Boron at an interstitial site (B$_\text{i}$) in elemental silicon (total magnetization (μB): 1 for q = 0, 0 for q = -1) was studied in DD-r2SCAN (remark: one charge is never the lowest (negative U); from an extrapolated curve; such barriers missed their lab check, and real ones can be far lower), where its classical hole-capture energy barrier from the crossing of the configuration-coordinate curves, initial charge -1 equals 0.37 eV.
Within HSE06, carbon at an interstitial site (C$_\text{i}$) in monoclinic hafnium dioxide (P2$_{1}$/c) (μ$_{tot}$(q = +4) = 0 μB, μ$_{tot}$(q = +3) = 1 μB, q = +3 in a metastable atomic configuration) (remark: one charge is never the lowest (negative U); from an extrapolated curve; such barriers missed their lab check, and real ones can be far lower) is found to have a height of the crossing point above the initial-state minimum in the configuration coordinate diagram, electron capture at q = +4 of 0.01 eV and a Marcus-theory energy barrier to electron capture, initial charge +4 of 0.00 eV.
A platinum-for-silicon substitution (PtSi) in 4H-carborundum (hexagonal Si site, spin moment 2 μB in charge state 0 and 3 μB in charge state -1) was studied in HISS (remark: the spin is unsure; such barriers missed their lab check, and real ones can be far lower), where its height of the crossing point above the initial-state minimum in the configuration coordinate diagram, electron capture at q = 0 equals 1.40 eV, its Marcus-theory energy barrier to electron capture, initial charge 0 equals 1.62 eV and its Marcus barrier for hole capture in charge state -1 equals 1.93 eV.
Iridium at an interstitial site (Ir$_\text{i}$) in gallium mononitride (total magnetization (μB): 1 for q = +2, 0 for q = +1) was studied in DD-r2SCAN (remark: one charge is never the lowest (negative U); such barriers missed their lab check, and real ones can be far lower), where its height of the crossing point above the initial-state minimum in the configuration coordinate diagram, electron capture at q = +2 equals 1.24 eV, its Marcus-theory energy barrier to electron capture, initial charge +2 equals 1.46 eV, its classical hole-capture energy barrier from the crossing of the configuration-coordinate curves, initial charge +1 equals 0.20 eV and its Marcus barrier for hole capture in charge state +1 equals 0.13 eV.
The arsenic-vacancy pair (AsSi–VO) in quartz (silicon(IV) oxide) (P3$_{2}$21) (μ$_{tot}$(q = +2) = 1 μB, μ$_{tot}$(q = +1) = 0 μB, q = +2 in a metastable atomic configuration) was studied in DD-r2SCAN (remark: such barriers missed their lab check, and real ones can be far lower), where its classical hole-capture energy barrier from the crossing of the configuration-coordinate curves, initial charge +1 equals 0.11 eV and its Marcus barrier for hole capture in charge state +1 equals 0.04 eV.
Within HISS, a cadmium-for-aluminum substitution (CdAl) in aluminium nitride (total magnetization (μB): 1 for q = 0, 0 for q = -1) (remark: from an extrapolated curve; such barriers missed their lab check, and real ones can be far lower) is found to have a classical hole-capture energy barrier from the crossing of the configuration-coordinate curves, initial charge -1 of 0.20 eV.
Within HISS, interstitial O in beta-Si3N4 (P63/m) (net spin 1 μB at charge -1 and 0 μB at charge -2) (remark: one charge is never the lowest (negative U); the carrier changes its orbital on the way; one vibration describes it poorly; such barriers missed their lab check, and real ones can be far lower) is found to have a height of the crossing point above the initial-state minimum in the configuration coordinate diagram, electron capture at q = -1 of 1.12 eV, a Marcus-theory energy barrier to electron capture, initial charge -1 of 0.53 eV and a Marcus barrier for hole capture in charge state -2 of 0.15 eV.
An indium–oxygen divacancy (VIn–VO) in indium gallium zinc oxide (P2/m) (ordered cations, In-site coordination 6 O (2.19 Å mean) and O-site coordination 3 In + 1 Zn (2.12 Å mean), magnetic moment 1 μB at charge +2 and 2 μB at charge +1, metastable structure in charge state +2) was studied in DD-r2SCAN (remark: may be a broken-symmetry spin state; one charge is never the lowest (negative U); from an extrapolated curve; such barriers missed their lab check, and real ones can be far lower), where its classical hole-capture energy barrier from the crossing of the configuration-coordinate curves, initial charge +1 equals 0.07 eV and its Marcus barrier for hole capture in charge state +1 equals 0.09 eV.